When Hf₃As₄P₂S₆ [#12] is calculated with r2SCAN+rVV10, the density is 5.15 g/cm³, the energy above competing phases is 29 meV/atom and the cohesive energy is 4.91 eV/atom. We ran DFT-r2SCAN on CaMnN2 [R-3m] and found that its density is 4.72 g/cm³ and its cohesive energy is 4.58 eV/atom. We ran r2SCAN+rVV10 on Cs₂NiPt₂Se₄ [#69] and found that its density is 6.80 g/cm³, its energy above competing phases is -1 meV/atom and its cohesive energy is 4.08 eV/atom. When NaMnCd₃P₃ [#6] is calculated with r2SCAN+rVV10, the density is 4.94 g/cm³, the energy above competing phases is 34 meV/atom and the cohesive energy is 2.72 eV/atom.